Calculated properties

| formula | system | functional | remark | smallest-magnitude principal value of the ⁶⁹Ga hyperfine tensor [MHz] | middle principal value of A(⁶⁹Ga) by magnitude [MHz] | ⁶⁹Ga principal hyperfine coupling constant (largest in magnitude) [MHz] |
|---|---|---|---|---|---|---|
| α-gallium nitride | substitutional Hg impurity at the Ga site, charge 0, spin 1/2, about Cs symmetry, nucleus: Ga with 4 N at 1.94 to 1.95 Å, 1.95 Å from the atom with the most spin | HSE06 | the isotropic part lacks core polarization | -75.5 | -80.7 | -82.7 |
| monoclinic gallium oxide | substitutional Zn impurity at the Ga site complexed with an O monovacancy, charge 0, spin 1/2, on the O site with 3 Ga at a mean 1.91 Å and the Ga site with 6 O at a mean 2.00 Å, about C1 symmetry, nucleus: Ga with 5 O at 1.91 to 1.98 Å, 3.51 Å from the atom with the most spin | HSE06 | this charge is never the stable one; the isotropic part lacks core polarization | 74.3 | 74.5 | 95.2 |